DFT results

## AlN, Va_Al-Be_Al pair, total spin moment of 1 μB in the +1 charge state and 0 μB in the 0 charge state, with a metastable structure in the +1 charge state
DD-r²SCAN results
remark: the same atoms are lower as another defect; may be a broken-symmetry spin state; the spin is unsure; the carrier changes its orbital on the way; such barriers missed their lab check, and real ones can be far lower
nonradiative hole capture barrier in the Marcus approximation, charge state 0 before capture: 0.00 eV

## the reaction O2* → 2 O* on Ru/Si-terminated CsCl-type RuSi(110)
r²SCAN+rVV10//rev-vdW-DF2 results
remark: the same calculation in rev-vdW-DF2 missed its lab check; it probably has a faster way to split; no saddle was found on the path
maximum energy along the proposed reaction path, relative to the adsorbed reactant: 0.00 eV
maximum energy along the proposed reaction path, relative to the gas-phase reactant: -1.55 eV

## CH3CCH adsorbed on Al-terminated γ-TiAl(110)
RPBE//rev-vdW-DF2 results
remark: the same calculation in rev-vdW-DF2 missed its lab check
E_ads (negative if bound): -1.51 eV
E_f (vs. CH4(g), H2(g)): 3.46 eV

## an isolated pair of neutral He and Pt atoms, lowest electronic state found, relative to the separate atoms
scalar-relativistic r²SCAN results
remark: not checked against measurements; lacks spin-orbit coupling, which matters here
E_int at R = 1.2 Å: 4.896 eV
E_int at R = 1.3 Å: 2.702 eV
E_int at R = 1.4 Å: 1.525 eV
E_int at R = 1.5 Å: 0.936 eV
E_int at R = 1.6 Å: 0.675 eV
E_int at R = 1.8 Å: 0.535 eV

## Cl-loss channel forming BCl⁻ in DEA to gaseous BCl2
B2GP-PLYP-D3(BJ)//ωB97X-D3(BJ) results
remark: not checked against measurements
Eth (thermochemical, 0 K): 3.59 eV

## reaction MoOCl4(g) + 2 H2(g) → Mo(s) + 1/2 O2(g) + 4 HCl(g)
RPBE//rev-vdW-DF2 results
remark: this method missed its lab check, putting depositions too far uphill
ΔE_rxn (electronic): 3.04 eV
ΔrG at 200 °C, pi = 1 bar for every gas: 1.96 eV
ΔrG at 300 °C, pi = 1 bar for every gas: 1.73 eV
ΔrG at 400 °C, pi = 1 bar for every gas: 1.52 eV

## isolated slab with 4 metal-atom layers built from bulk ferroelectric Pca21 HfO2 in the (100) orientation, polar c axis, optimized in-plane lattice constants, as-cut surface areas used, unpassivated
r²SCAN on r²SCAN+rVV10 geometries results
remark: not checked against measurements
relative energy of the parent bulk polymorph, referenced to bulk monoclinic P21/c: 61.7 meV per cation

## the Σ49 (853)[-111] symmetric tilt grain boundary in bcc Ta
PBEsol + Landauer transport results
remark: the same calculation in r2SCAN missed its lab check
area-specific resistance: 0.722 fΩ m²
electron reflection coefficient R (mean): 56.1 %
ballistic Landauer conductance per unit area: 0.7775 ×10¹⁵ S/m²

## the gas-phase dissociative electron attachment e⁻ + Al(vinyl) → Al⁻ + C2H3
r²SCAN-D4//ωB97X-D3(BJ) results
remark: not checked against measurements
Eth (thermochemical, 0 K): 2.57 eV

## β-Si3N4 in P63/m, Ti on Si's site, net spin 0 μB at charge 0 and 1 μB at charge -1
DD-r²SCAN results
mass-weighted atomic displacement between the relaxed 0 and -1 charge states: 1.02 amu^½ Å
max. atomic displacement, 0/-1: 0.09 angstrom

## alpha-cristobalite SiO2 (101) surface carrying 4.9 × 10¹⁴ single silanols/cm², band of the O-H stretch of OH bonded to Si (2 modes per cell) at the reacting site before the step O-H* + RuCp2 → O-Ru(C5H5)* + CpH, 1.6 nm² supercell
rev-vdW-DF2 results
remark: not checked against measurements
out-of-plane IR intensity per cell: 6.0 km/mol

## layered hexagonal AlN alloyed with Sc (20.8% of the cation sublattice), flat layers imposed, fully relaxed Al38Sc10N48 supercell, one special quasi-random structure
DFT-r2SCAN results
remark: not checked against measurements
energy difference from the wurtzite phase, E − E_wurtzite: 144.9 meV per formula unit

## cubic C in Fd-3m, Hf_C defect, spin-polarized, total moment 0 μB at charge state 0 and 1 μB at charge state -1
DD-r²SCAN results
acceptor ionization energy (-/0): 5.16 eV
Ec − ε(-/0): 0.43 eV

## W at the Σ5 (210)[001] symmetric tilt grain boundary in fcc Rh, substituting for Rh 3.7 Å from the boundary plane, one solute atom per 0.81 nm²
DFT-r2SCAN results
remark: this method missed its lab check
solute segregation energy, referenced to a substitutional site in bulk Rh (negative values favour segregation): 0.11 eV

## polar orthorhombic (Pca21) ZrO2, (011) film at +1% biaxial strain, single domain, axis 1 the long one and 3 along the polarization as counted from fluorite
r²SCAN+rVV10 results
frozen-ion piezoelectric constant e33: 0.65 C/m2
internal-relaxation part of the piezoelectric stress coefficient e33: -2.37 C/m2
clamped-ion C33: 413 GPa

## gaseous NiBr, name: nickel monobromide
r²SCAN-D4//ωB97X-D3(BJ) results
remark: not checked against measurements; the double hybrid and the other functionals disagree; a ground state's spin is unsure
adiabatic EA: 1.65 eV

## SiH2* on the Si-terminated RhSi(011) surface (MnP structure type, axes b < a < c)
rev-vdW-DF2 results
shortest Si–Rh bond length between adsorbate and surface: 2.37 angstrom
intramolecular Si–H bond length of the adsorbed species: 1.50 angstrom

## W(110) with Sn in a quarter of its top layer
r²SCAN+rVV10 results
remark: the added element's arrangement is assumed
WF: 4.54 eV

## dissociative electron attachment to gas-phase Pt(CO)2(PF3) producing Pt(CO)2⁻ and PF3
ωB97M-V//ωB97X-D3(BJ) results
remark: not checked against measurements
Eth (thermochemical, 0 K): 0.23 eV

## reaction TiCp(NH)Cl3* → TiCpCl3* + NH* on N/Ti-terminated TiN(100)
harmonic transition-state theory on RPBE//rev-vdW-DF2 results
log₁₀ of the forward rate constant kf (s⁻¹) at 200 °C: -3.6
log₁₀ of the forward rate constant kf (s⁻¹) at 300 °C: -0.4
log₁₀ of the forward rate constant kf (s⁻¹) at 400 °C: 1.8
log10 of the reverse rate coefficient in s⁻¹ per surface site at 300 °C, for unit coverages of the reacting species: 6.4

## H-terminated Si(111) (one H per surface Si atom), ordered monolayer of the alkene C13H26 (Si-H* + R-CH=CH2 → Si-CH2CH2R*, R = undecyl), grafting density 3.91 molecules/nm², 2 per simulation cell
rev-vdW-DF2 results
number of gauche defects in the tails: 0 per cell
average number of bonds anchoring the adsorbate to the surface: 1 per molecule
bond length ⟨r(C_mol–Si_surf)⟩: 1.92 angstrom

## an isolated pair of neutral Sr and Tc atoms, lowest electronic state found, relative to the separate atoms
scalar-relativistic r²SCAN results
remark: not checked against measurements
E_int at R = 0.7 Å: 801.9 eV
E_int at R = 0.8 Å: 497.7 eV
E_int at R = 0.9 Å: 309.2 eV

## gas-phase reaction W2O2Cl8 → 2 WOCl4
r²SCAN+rVV10//PBE0-D3(BJ) results
remark: not checked against measurements
enthalpy change of dissociation at 298 K: 38.5 kJ mol⁻¹

## gaseous Ti(NH2)2(NMe2), name: diamido(dimethylamido)titanium
ωB97M-V//ωB97X-D3(BJ) results
remark: a ground state's spin is unsure; spin-contaminated; the ion is at best metastable
Ti 3d contribution to the orbital occupied by the extra electron at the optimized anion geometry: 71 %
Ti 4s contribution to the orbital occupied by the extra electron at the optimized anion geometry: 23 %
fraction of the relaxed anion's excess-electron orbital outside the occupied free-atom shells: 4 %
RMS radius of the excess-electron orbital in the relaxed anion: 1.8 angstrom

## loss of F⁻ from gaseous MoF3Cl2⁻ to give MoF2Cl2
ωB97M-V//ωB97X-D3(BJ) results
remark: not checked against measurements
ΔE_diss(0 K): 4.05 eV

## polar orthorhombic (Pca21) Hf0.5Zr0.5O2, (111) film at +3% biaxial strain, one quasi-random Hf16Zr16O64 cell, single domain, axis 1 the long one and 3 along the polarization as counted from fluorite
DFT-r2SCAN results
remark: not checked against measurements
elastic stiffness C44: 77 GPa
elastic stiffness C55: 30 GPa
elastic stiffness C66: 89 GPa

## aqueous cleavage of the Hf-O bond of Hf(OH)3-OAl(OH)2(H2O) (a cluster model of doped or mixed HfO2) by HF, 3 extra explicit H2O, [etchant] = 1 M, incoming ligand coordinates to the metal first
ωB97M-V/SMD//B3LYP-D4 results
remark: this method missed its lab check; includes the metal's uptake of water; the metal may hold too few waters; forms with a further bridge, which can be much lower, were left out
Gibbs free energy of association of the separated reactants into the reactant complex at 25 °C: -82.7 kJ mol⁻¹
Gibbs energy of activation Δ‡G for TS1 measured from the isolated reactants (formation of the Hf-F bond, 25 °C): -43.6 kJ mol⁻¹
Gibbs free energy of the intermediate (bond intact, new non-water ligand on the metal) relative to the separated reactants at 25 °C: -121.5 kJ mol⁻¹
ΔG_TS2 relative to the free reactants (Hf-O breaking, T = 25 °C): -69.7 kJ mol⁻¹
free energy of the product complex with respect to the isolated reactants at 25 °C: -114.9 kJ mol⁻¹

## polar orthorhombic (Pca21) ZrO2 with Al on 6.25% of the cation sites and Ta on 6.25% of the cation sites, (001) film at -2% biaxial strain, one quasi-random Zr28Al2Ta2O64 cell
r²SCAN+rVV10 results
average Born effective charge of Al: 3.45 e
average Born effective charge of Zr: 5.36 e
average Born effective charge of Ta: 6.20 e
average Born effective charge of O: -2.65 e

## the reaction WOI3* → WOI2* + I* on Si-terminated tetragonal WSi2(112)
harmonic transition-state theory on rev-vdW-DF2 results
remark: this method missed its lab check on barriers; the surface itself rearranges
log₁₀ of the forward rate constant kf (s⁻¹) at 200 °C: 12.2
log₁₀ of the forward rate constant kf (s⁻¹) at 300 °C: 12.2
log₁₀ of the forward rate constant kf (s⁻¹) at 400 °C: 12.3
log10 of the reverse rate coefficient in s⁻¹ per surface site at 300 °C, for unit coverages of the reacting species: 6.8

## a-InGaZnO4, random atom, non-defective
r²SCAN ΔSCF results
remark: not checked against measurements; a learned potential made the glass
ΔEB(In 3d) relative to the In average in the defect-free film (mean of 16 sites): -0.02 eV
In 3d core-level shift (CLS) from the mean In 3d BE of the defect-free film, minimum across 16 sites: -0.37 eV
In 3d BE shift vs. the defect-free film's In mean (highest of 16 sites): 0.58 eV
In 3d ΔBE spread (1σ over 16 sites): 0.29 eV
mean In 3d core-level binding-energy shift over the 10 sites bonded to 5 O (relative to the In mean in the defect-free film): -0.06 eV
mean In 3d core-level binding-energy shift over the 6 sites bonded to 6 O (relative to the In mean in the defect-free film): 0.03 eV

## clean Cu(111), reaction AlMe3 → AlMe2* + Me* (AlMe3 = trimethylaluminium) at a full inhibitor layer of butanethiol (bound by BuSH → C4H9S* + ½ H2; 6.1 per nm²), less one molecule per cell,, in-plane cell area 1.48 nm², pressure of the gas 10 Pa
transition-state theory on r²SCAN+rVV10 results
remark: not checked against measurements; from a constrained structure, not a true saddle; the product can fall back, so it assumes a further step that takes 1 s; the top may be a constrained point on the way into the layer; with estimated vibrations
log10(r_net / s⁻¹) per site at 150 °C, competing reactions neglected: -10.6
log10(r_net / s⁻¹) per site at 250 °C, competing reactions neglected: -11.0
log10(r_net / s⁻¹) per site at 350 °C, competing reactions neglected: -11.2

## gas-phase dissociation C6H5F → Ph + F, parent molecule: fluorobenzene
B2GP-PLYP-D3(BJ)//ωB97X-D3(BJ) results
remark: not checked against measurements
bond dissociation energy at 0 K: 5.41 eV